MoMnF₅ (C2/c, No. 15)
functional: vdW-DF-C09
theoretical energy band gap: 0.91 eV

Ti₂Co₃Ge (P6₃/mmc, No. 194)
functional: HSE06 hybrid DFT
theoretical energy band gap: 0.00 eV

Ta3ReS6Se2 (Imm2), +3% biaxial strain in the (010) plane, other dimensions held
functional: HISS
theoretical energy band gap: 0.00 eV

ZrMn₄In (F4̄3m, No. 216), spins up-up-down-down
functional: HSEsol
theoretical energy band gap: 0.00 eV

InGa₄PAs₄ (R3m, No. 160), at 6 GPa
functional: evGW0@PBEsol
theoretical energy band gap: 1.37 eV

LaCr₂Si₂ (I4/mmm, No. 139)
functional: PBEsol+DMFT
remark: not the ground state
theoretical energy band gap: 0.00 eV

Nb₄ZrC₄ (I4/m, No. 87), on the lattice of Hf4ZrC4
functional: DFT (PBEsol)
theoretical energy band gap: 0.00 eV

ZrTeSe (P1), P1 order with 67% unlike pairs
functional: r2SCAN meta-GGA
theoretical energy band gap: 0.00 eV

zinc selenide (P4₂/mnm, No. 136), +1.5% biaxial strain in the (100) plane, other dimensions held
functional: DD-RSH-CAM
theoretical energy band gap: 2.74 eV
experiment: unstrained ZnSe (sphalerite, F-43m): band gap 2.58 eV (at Γ)

ScTiCoZn (P4mm, No. 99)
functional: PBEsol+DMFT
theoretical energy band gap: 0.00 eV

V₂PdAuNi₈ (P4̄m2, No. 115)
functional: r2SCAN meta-GGA
theoretical energy band gap: 0.00 eV

tetragonal tungsten bronze K₂LaNb₅O₁₅ (P4/mbm, No. 127), -2.4% biaxial strain in the (001) plane
functional: DD-PBE0
theoretical energy band gap: 3.48 eV

UBiTe (P4/nmm)
functional: HISS
theoretical energy band gap: 0.00 eV

Zn₄SSe₃ (Pmc2₁, No. 26)
functional: HSE06 hybrid DFT
theoretical energy band gap: 2.60 eV

C₈H₁₄O₄ (P1, No. 1), +1% biaxial strain in the (010) plane
functional: HSE06+D3(BJ)
theoretical energy band gap: 6.79 eV

AgSn (Cmcm, No. 63)
functional: WC
theoretical energy band gap: 0.00 eV

ZrSnSe₂S₂ (P4̄, No. 81), +1.6% biaxial strain in the (110) plane
functional: vdW-DF-C09
theoretical energy band gap: 0.60 eV

C₈H₇ClO₂Ru (P1̄, No. 2), +3% biaxial strain in the (001) plane, other dimensions held
functional: HSE06+D3(BJ)
theoretical energy band gap: 4.00 eV

CaAl2O4 (P21/m)
functional: HSEsol
theoretical energy band gap: 6.77 eV

LiBa₄Nb₃O₁₂ (Im3̄m, No. 229)
functional: evGW@r2SCAN
theoretical energy band gap: 4.66 eV

NiSnBiSb (Pm, No. 6)
functional: HSE06 hybrid DFT
theoretical energy band gap: 0.00 eV

CaCu₂SiTe₃S (Pc, No. 7)
functional: M06-SX
theoretical energy band gap: 2.38 eV

Cs₃RbK₂As₂ (P3m1, No. 156)
functional: DFT (PBEsol)
remark: doubtful: the gap is so narrow that the bands may be crossed or inverted
theoretical energy band gap: 0.07 eV

VSe (P63/mmc), +2.4% biaxial strain in the (10-10) plane
functional: HSE06 hybrid DFT
remark: not the ground state
theoretical energy band gap: 1.47 eV

MgCd₂Sn₂Te₅ (R3̄m, No. 166)
functional: DFT-LDA
theoretical energy band gap: 0.00 eV

C₁₀Br₈N₂ (P2₁/c, No. 14)
functional: r2SCAN+rVV10+SOC
theoretical energy band gap: 2.46 eV

K₄TlInCl₆ (C2/m, No. 12), +1.5% biaxial strain in the (010) plane, other dimensions held
functional: CAM-B3LYP
theoretical energy band gap: 7.07 eV

double perovskite LiLa₂RuO₆, -1% uniaxial strain along [100]
functional: r2SCAN meta-GGA
theoretical energy band gap: 0.98 eV

In₃Al₂Sb₃As₂ (Cm, No. 8), +1% biaxial strain in the (001) plane
functional: r2SCAN meta-GGA
theoretical energy band gap: 0.47 eV

Ge₆SnSi₃C₆ (Pm, No. 6), +1% biaxial strain in the (001) plane
functional: DFT-LDA
theoretical energy band gap: 0.29 eV

Cs₂TeO₂F₄ (I4/mmm, No. 139), at 2 GPa
functional: vdW-DF3-opt1
theoretical energy band gap: 3.34 eV

NbMoC2 (P-6m2)
functional: DFT-LDA
theoretical energy band gap: 0.00 eV